DFT results

PBEsol on HSE06 geometries gives a substitutional S impurity at the N site complexed with an Al vacancy defect (S_N–Vac_Al) in aluminum nitride (AlN) (charge +1, spin 3/2, about Cs symmetry, nucleus: Al with 4 N at 1.88 to 1.89 Å, 1.88 Å from the atom with the most spin, mean of 2 alike, the lower in isotropic coupling's size of 2 such) (remark: the ground state is unsure; the isotropic part lacks core polarization) an a_iso(²⁷Al) of -7.63 MHz and a ²⁷Al dipolar hyperfine coupling b (A∥ = a_iso + 2b) of 0.28 MHz.
DD-PBE0 on HSE06 geometries gives a substitutional La impurity at the Al site complexed with a substitutional Y impurity at the Al site (La_Al–Y_Al) in α-aluminium oxide in R3̄c, No. 167 (charge +2, spin 1, about C1 symmetry, nucleus: Al with 5 O at 1.78 to 2.01 Å, 2.28 Å from the atom with the most spin) (remark: the isotropic part lacks core polarization) an a_iso(²⁷Al) of -9.87 MHz and a ²⁷Al dipolar hyperfine coupling b (A∥ = a_iso + 2b) of -0.17 MHz.